- Ag2AsS3 (space group Imm2), (010) surface, 22.8 Å film: HSE06 computed E_g 0.00 eV
- AlOsMoLi (space group F-43m): r2SCAN+SOC computed E_g 0.00 eV
- Ti₂HfSiO₈ (space group Imm2), (010)-oriented surface, 9.7 Å thick film: HSE06 computed E_g 2.80 eV
- Cs2NbCl4I2 (space group I4/mmm), (100) surface, 7.7 Å film: HSE06 computed E_g 0.00 eV
- Zn₆Cu₆Mg (space group P6/mmm): PBEsol computed E_g 0.00 eV
- BiPtS (space group P2₁3), (001)-oriented surface, 9.4 Å thick film: r2SCAN+SOC computed E_g 0.00 eV
- 2H-TaS₂ (space group P6₃/mmc), two-dimensional (2D) nanosheet, 4 layers thick: LDA computed E_g 0.00 eV
- WRh₂O₆ (space group P4₂/mnm): HSE06 computed E_g 1.22 eV
- AlPdMgBa (space group R3m), (11-20)-oriented surface, 8.9 Å thick film: HSE12s computed E_g 0.00 eV
- AuSn (space group Pnma), (100) surface, 8.7 Å film: LDA computed E_g 0.00 eV [expt.: bulk AuSn (B8_1, P63/mmc): band gap 0 eV (a metal, no gap)]
- PdRhFe (space group P4/nmm), (110)-oriented surface, 7.6 Å thick film: LDA computed E_g 0.00 eV
- Al₃PAs₂ (space group I-4m2): HSE12 computed E_g 2.36 eV